DFT results

Formula; System; Method; Remark; Result
interfacial boron impurity on germanium lattice sites, NiGe(212) on Ge(001); 1.55×10¹⁴ cm⁻²; hybrid DFT (HSE06); "a coarse k-mesh; this method puts another site lower; an idealized interface; the same calculation in r2SCAN failed its lab check"; Schottky barrier height change for electrons relative to the clean interface 0.07 eV
GeAsSe(001) [Pnna] on Sc2O3(100) [Ia-3]; -; r²SCAN+rVV10 with HSE06 band edges; -; "ΔEv (GeAsSe relative to Sc2O3) 0.98 eV; ΔEc (GeAsSe relative to Sc2O3) -2.43 eV"
Si3N4(0001) (α-silicon nitride type)/Ti(0001) interface; -; r²SCAN+rVV10; -; interfacial distance 1.62 Å
Sb2Se3(100) [Pnma] with a Ta(110) [Im-3m] overlayer; -; r²SCAN+rVV10; -; "shortest nearest-neighbour distance across the interface 2.50 Å; interfacial dipole shift 0.15 eV"
rutile-type SnO2(101)/Pd(111) interface; -; r²SCAN+rVV10 with HSE06 band edges; -; Schottky barrier to the conduction band 0.32 eV
CeO2(110) [Fm-3m] with a BaSiN2(010) [Cmce] overlayer; -; r²SCAN+rVV10; -; "W_sep 0.87 J m⁻²; shortest nearest-neighbour distance across the interface 2.72 Å; interfacial dipole shift -1.88 eV"
CsF(100) [Fm-3m] with a ZrRu(110) [Pm-3m] overlayer; -; r²SCAN+rVV10; this method failed a lab check: work of separation; W_sep 0.72 J m⁻²
Mo0.75W0.25S2 on MoS2; -; HSE06 with r²SCAN's spin-orbit shift; -; "calculated band gap Eg of MoS2 2.074 eV; calculated band gap Eg of Mo0.75W0.25S2 2.064 eV"
hydrogen at an interfacial interstitial position in the MoSi2(110)/Si(001) contact; 0.56×10¹⁴ cm⁻²; DFT (r2SCAN); "an idealized interface; this method failed its lab check"; "E_seg (from bulk Si) -1.61 eV; energy to transfer the dopant from the MoSi2 interior to the interface -1.26 eV; Schottky barrier height change for electrons relative to the clean interface -0.02 eV"
rutile-type ZnF2(110)/Ru(0001) interface; -; r²SCAN+rVV10; -; interfacial distance 2.00 Å
GaAs(110) [F-43m] on CdS(110) [F-43m]; -; r²SCAN+rVV10; -; ΔEv (GaAs relative to CdS) 1.20 eV
Sr2In2O5(100) [Ima2] with a Be(0001) [P63/mmc] overlayer; -; r²SCAN+rVV10; -; shortest nearest-neighbour distance across the interface 1.56 Å